the reaction cyclo[CCCH(O)CHCHCH]* → CHCHCHCCCHO* on Rh(211) by RPBE//rev-vdW-DF2 (remark: not checked against measurements) → reaction energy (each species adsorbed separately) -0.24 eV
dissociation of adsorbed AlCl3F into AlCl2F* and Cl* on Al-terminated RuAl(100) by optB88-vdW//rev-vdW-DF2 (remark: this method puts whole depositions too far uphill) → reaction energy (each species adsorbed separately) 0.02 eV